trigonal TaNbC (P3m1, No. 156) (P3m1 ordering, 10% unlike pairs) was studied in r2SCAN, where its density of states within about 0.4 eV of the Fermi level equals 0.322 states/eV per atom. monoclinic Nb2W2As3P5 (Cm, No. 8) (-2% [010] uniaxial strain) was studied in PBEsol (remark: doubtful: the average over energy may be far from the value at the Fermi level itself, and can even change the other way), where its density of states within about 0.4 eV of the Fermi level equals 0.277 states/eV per atom. tetragonal Co4NiSi10 (I4/m, No. 87) was studied in rSCAN, where its density of states within about 0.4 eV of the Fermi level equals 0.265 states/eV per atom. Within r2SCAN, trigonal PbSiCSn (P3m1, No. 156) is found to have a density of states within about 0.4 eV of the Fermi level of 0.333 states/eV per atom. tetragonal CrN (I4/mmm, No. 139) was studied in WC (remark: doubtful), where its density of states within about 0.4 eV of the Fermi level equals 0.599 states/eV per atom. Within LDA+U, tetragonal Ti3VO8 (P-4m2, No. 115) (remark: doubtful) is found to have a density of states within about 0.4 eV of the Fermi level of 0.218 states/eV per atom and a spin polarisation near the Fermi level of 99.86 %. Within PBEsol, orthorhombic W3ZrSe8 (Pmm2, No. 25) (+0.5% [001] uniaxial strain) is found to have a density of states within about 0.4 eV of the Fermi level of 0.321 states/eV per atom. trigonal ordered ReS0.5Se1.5 (P-3m1, No. 164) was studied in r2SCAN+D3(BJ) (remark: doubtful: it relaxed to a cell whose proportions differ from the given one's by over 8%), where its density of states within about 0.4 eV of the Fermi level equals 0.812 states/eV per atom. TaNb3O8 (C2/m) (+2% uniaxial strain along [100]) was studied in revPBE, where its density of states within about 0.4 eV of the Fermi level equals 0.460 states/eV per atom. Ge3NbO8 (P-4m2) was studied in PBE (remark: doubtful), where its density of states within about 0.4 eV of the Fermi level equals 0.206 states/eV per atom. Within PBEsol, MnPO4 (Cmcm) (+2% biaxial strain in the (001) plane, other dimensions held) is found to have a density of states within about 0.4 eV of the Fermi level of 0.142 states/eV per atom, a spin polarisation near the Fermi level of 99.91 % and a largest spin moment on one atom of 3.634 μB. hexagonal Ba3CrN3 (P6_3/m, No. 176) (at 5 gigapascals) was studied in LDA, where its density of states within about 0.4 eV of the Fermi level equals 0.318 states/eV per atom. Within GFN1-xTB (tight binding), NbWMo2S8 (Pmm2) (+1.5% shear strain between [100] and [001]) is found to have a density of states within about 0.4 eV of the Fermi level of 0.363 states/eV per atom, an energy relative to the unstrained cell of 0.690 meV/atom and a shear stress of 0.863 GPa. Au2In3Sn (R-3m) (R-3m order with 50% unlike pairs) was studied in r2SCAN, where its density of states within about 0.4 eV of the Fermi level equals 0.311 states/eV per atom and its energy relative to the R3m order equals -0.593 meV/atom. Within PBE, thiospinel CuIr2S4 (remark: doubtful) is found to have a density of states within about 0.4 eV of the Fermi level of 0.507 states/eV per atom. trigonal NbSiC2 (P3m1, No. 156) (P3m1 ordering, 38% unlike pairs) was studied in SCAN, where its density of states within about 0.4 eV of the Fermi level equals 0.336 states/eV per atom. orthorhombic Ti2CN (Cmmm, No. 65) was studied in r2SCAN+rVV10, where its density of states within about 0.4 eV of the Fermi level equals 0.306 states/eV per atom. Within PBE, monoclinic Nb3VO8 (P2/m, No. 10) (under biaxial strain of -4.5% in the (001) plane, other dimensions fixed) is found to have a density of states within about 0.4 eV of the Fermi level of 0.431 states/eV per atom, a spin polarisation near the Fermi level of 33.63 %, a largest spin moment on one atom of 1.558 μB, an energy relative to the unstrained cell of 67.78 meV/atom and a mean in-plane stress, positive in tension of -20.39 GPa. rhombohedral Ga7CCl12 (R-3, No. 148) (at 2 gigapascals) was studied in PBE, where its density of states within about 0.4 eV of the Fermi level equals 0.159 states/eV per atom. Within PBEsol, orthorhombic ordered W5Ge0.5Si2.5 (Fmm2, No. 42) (+2.4% [010] uniaxial strain) is found to have a density of states within about 0.4 eV of the Fermi level of 0.559 states/eV per atom, an energy relative to the unstrained cell of 9.349 meV/atom and a uniaxial stress, positive in tension of 8.650 GPa. Within LDA, Sb16Te3 (R-3m) is found to have a density of states within about 0.4 eV of the Fermi level of 0.213 states/eV per atom. Within PBEsol, LaGdB12 (Fm-3m) (+2% uniaxial strain along [110], other dimensions held) is found to have a density of states within about 0.4 eV of the Fermi level of 0.387 states/eV per atom, a spin polarisation near the Fermi level of -69.89 %, a largest spin moment on one atom of 6.616 μB, an energy relative to the unstrained cell of 3.800 meV/atom and a uniaxial stress, positive in tension of 6.194 GPa. orthorhombic SrYCoO4 (Cmmm, No. 65) (Amm2 ordering, 67% unlike pairs) was studied in vdW-DF-cx (remark: doubtful), where its density of states within about 0.4 eV of the Fermi level equals 0.331 states/eV per atom, its spin polarisation near the Fermi level equals -6.08 % and its largest spin moment on one atom equals 0.072 μB. monoclinic Hf3Zr2TiN6 (C2/m, No. 12) (+3.6% [001] uniaxial strain) was studied in rSCAN, where its density of states within about 0.4 eV of the Fermi level equals 0.317 states/eV per atom.